DFT results

- SiO2 (amorphous, OH surface density 4.1/nm²), etch step (*O)3SiF + PF5(g) → (*O)2SiF2 + *OPF4 (PF5 breaking the Si-O back bond), at the Si that starts bonded to F at 1.56, O at 1.61, O at 1.62 and O at 1.63 Å, whose 1.61 Å bond breaks, 1.45 nm² cell: r²SCAN+rVV10 (remark: one patch of a glass that a learned potential made; one site of one small amorphous model; the surface is metastable, as it has a lower form) Si-F distance at the transition state (a bond that the reaction forms) 1.78 Å, O-P distance at the transition state (a bond that the reaction forms) 1.86 Å, fluorine–phosphorus separation in the transition state for the bond that breaks 1.84 Å, silicon–oxygen separation in the transition state for the bond that breaks 1.79 Å
- half-OH, half-H terminated Si(100)-(2×1) surface (one of each per dimer, every OH on the same side of the row), etch step (*Si)2(*SiH)Si(OH) + HF(g) → (*Si)2SiF(OH) + *SiH2 (HF breaking the Si-Si dimer bond), 1.18 nm² cell: r²SCAN+rVV10 silicon-fluorine distance in the transition-state geometry, for the bond that forms 2.12 Å, silicon-hydrogen distance in the transition-state geometry, for the bond that forms 1.76 Å, fluorine-hydrogen distance in the transition-state geometry, for the bond that breaks 1.25 Å, Si–Si distance at the saddle point, bond broken by the reaction 2.90 Å, lower limit of the imaginary vibrational frequency at the transition state 1000 cm^-1
- β-Si3N4(0001) with F and NH coverages of 6.0 and 6.0 nm⁻², etch step (*N)2(*NH)SiF + HF(g) + HF(g) → (*N)2SiF2···*NH2 + HF(g) (HF adding across the Si-N back bond (to *NH), with a second HF as the proton's relay), 1.50 nm² cell: r²SCAN+rVV10 Si-F distance at the transition state (a bond that the reaction forms) 2.39 Å, F-H distance at the transition state (a bond that the reaction forms) 1.14 Å, N-H distance at the transition state (a bond that the reaction forms) 1.07 Å, F-H distance at the transition state (a bond that the reaction breaks, shorter of two) 1.16 Å, F-H distance at the transition state (a bond that the reaction breaks, longer of two) 1.63 Å, lower limit of the transition-state imaginary vibrational frequency 201 cm^-1